When a Nb atom occupying a Si lattice site (NbSi) in β-silicon nitride (charge state +1) is calculated with PBEsol (remark: its small supercell probably lowers the symmetry), the on-site force constant of Nb (softest direction) is 30.5 eV/Å², the on-site force constant of Nb (intermediate direction) is 38.9 eV/Å² and the on-site force constant of Nb (stiffest direction) is 46.8 eV/Å².

When a Nb atom occupying an In lattice site (NbIn) in InP (indium phosphide) (charge state +2) is calculated with HSE06 (remark: from a small supercell, whose images affect the defect strongly), the on-site force constant of Nb (in any direction) is 16.7 eV/Å².